## C30H38N6O2 (space group P-1)
r2SCAN+rVV10 shifted to the HSE06 gap results
onset of direct absorption at 10 per μm: 1.73 eV
efficiency of an ideal solar cell 0.5 μm thick by direct absorption: 23.1 %

## tetragonal Rb8Au5Cl (space group I-4)
r2SCAN results
states at Fermi level with spin-orbit coupling: 0.70 per eV per atom

## Rb3As5O9 (space group P31m)
r2SCAN results
formation energy: -1.52 eV/atom

## CoNb2Se6 (space group C2/m)
r2SCAN+rVV10 results
largest spin moment within a sphere: 1.28 μB

## orthorhombic Ba3WN4 (space group Pbca)
r2SCAN results
field gradient Vzz (W): -8.64 ×10²¹ V/m²
field gradient's asymmetry (W): 0.65

## NbIrS4 (space group Pmn21)
r2SCAN+rVV10 results
electron mass within layers: 0.85 m_e
electron density of states mass: 2.5 m_e
effective density of conduction states at 300 K: 9.7e+19 per cm³
distance to the next conduction band: 0.00 eV
hole mass: 1.9 m_e
hole mass within layers: 1.4 m_e

## Ta5W4Ir (space group P4/mmm)
r2SCAN results
formation energy: -0.21 eV/atom

## Cs2Pb2Te3 (space group C2/c)
r2SCAN+rVV10 results
mean Bader basin volume (Cs): 40.5 Å³
mean Bader basin volume (Pb): 31.7 Å³
mean Bader basin volume (Te): 50.1 Å³

## tetragonal InGe2TaO8 (space group I-4m2)
r2SCAN results
electrons per atom (filled shells, Ge 4p): 0.9
band centre from the valence band top (filled shells, Ge 4p): -3.86 eV
electrons per atom (filled shells, Ta 5d): 2.3
band centre from the valence band top (filled shells, Ta 5d): -3.63 eV
electrons per atom (filled shells, O 2p): 5.0
band centre from the valence band top (filled shells, O 2p): -2.28 eV

## tetragonal Tl2CdSiS4 (space group I-42m)
r2SCAN+rVV10 results
distance to the next valence band: 0.61 eV

## monoclinic Tl3Ca2PaS6 (space group C2/m)
r2SCAN+rVV10 results
energy above hull: 0.0 meV/atom
cohesive energy: 4.63 eV/atom
density: 5.89 g/cm³
formation energy with spin-orbit coupling: -1.535 eV/atom

## rhombohedral MnRh4Ga3 (space group R-3m)
r2SCAN results
site moments (Mn): 3.94 μB

## tetragonal SrRh2Si2 (space group I4/mmm)
r2SCAN results
permittivity at 633 nm (ε1): 0.57
permittivity at 633 nm (ε2): 13

## Ca6Au3Ge5 (space group Cm)
r2SCAN results
states at Fermi level with spin-orbit coupling: 0.37 per eV per atom

## Ac4CoBr5 (space group Immm)
r2SCAN+rVV10 results
formation energy: -1.55 eV/atom

## TiTe (space group Pnma)
r2SCAN results
resistivity times mean free path along worst axis: 165 ×10⁻¹⁶ Ω m²

## orthorhombic LaAg (space group Pnma)
r2SCAN results
interband ε2 (0.5 eV): 74
interband ε2 (0.75 eV): 57
interband ε2 (1 eV): 43
interband ε2 (1.25 eV): 35
interband ε2 (1.5 eV): 23
interband ε2 (2 eV): 11

## orthorhombic Tl4PbI6 (space group Pbam)
r2SCAN+rVV10 results
electrons per atom (filled shells, Tl 6s): 1.9
band centre from the valence band top (filled shells, Tl 6s): -4.08 eV
electrons per atom (filled shells, Tl 6p): 1.0
electrons per atom (filled shells, Pb 6s): 2.0
band centre from the valence band top (filled shells, Pb 6s): -7.00 eV
electrons per atom (filled shells, Pb 6p): 1.6

## Rb3KAu2H6 (space group P-3m1)
r2SCAN shifted to the HSE06 gap results
onset of direct absorption at 1 per μm: 3.18 eV
calculated onset above band gap: 0.34 eV
onset of direct absorption at 10 per μm: 3.49 eV
direct absorption at 589 nm: 0.00 per μm
efficiency of an ideal solar cell 0.5 μm thick by direct absorption: 3.1 %

## orthorhombic Mo3B (space group Cmcm)
r2SCAN results
shear modulus: 118 GPa
Young's modulus: 312 GPa
Poisson ratio: 0.32
density: 9.43 g/cm³
hydrostatic bulk modulus: 286 GPa
universal anisotropy index: 0.27

## tetragonal Na2CaTiO4 (space group I-42m)
r2SCAN results
mean Bader basin volume (Na): 9.1 Å³
mean Bader basin volume (Ca): 14.3 Å³
mean Bader basin volume (Ti): 8.7 Å³
mean Bader basin volume (O): 20.3 Å³

## rhombohedral Rh2ZnB (space group R3m)
r2SCAN results
colour CIELAB (L*): 73
colour CIELAB (a*): 0.00
colour CIELAB (b*): 1
colour CIELAB (C*): 1

## monoclinic Na3InV2O8 (space group C2/m)
r2SCAN results
hole mass (along b): 1.7 m_e
hole mass (at 9° from [101]): 2.1 m_e
hole mass (at 5° from [10−1]): 16 m_e

## La2ZrN2S2 (space group I4/mmm)
r2SCAN results
mean Bader charge (La): 1.94 e
mean Bader charge (Zr): 2.30 e
mean Bader charge (N): -1.77 e
mean Bader charge (S): -1.32 e